r²SCAN predicts that ordered Ga0.5Al0.5P0.5As0.5 (#156) has a calculated widest band gap in the vicinity of the Fermi level of 1.557 eV and a calculated highest occupied to lowest unoccupied eigenvalue gap of 1.557 eV.
HSE06 predicts that a Si dopant on a Ga site (site 1 of 2) in Ga4Al3P7 (#44) (substituted fraction x = 1/8) has a calculated widest band gap in the vicinity of the Fermi level of 1.880 eV and a calculated highest occupied to lowest unoccupied eigenvalue gap of 0.000 eV.